compound & space group & method & result \\
\hline
potassium lead iridium oxide K₃PbIrO₆ & R3̄c, rhombohedral & r²SCAN & formation energy -1.35 eV/atom \\
actinium chloride AcCl₃ & P6₃/m, hexagonal & r2SCAN+rVV10 & mean Bader basin volume (Ac) 22.7 Å³; mean Bader basin volume (Cl) 29.0 Å³ \\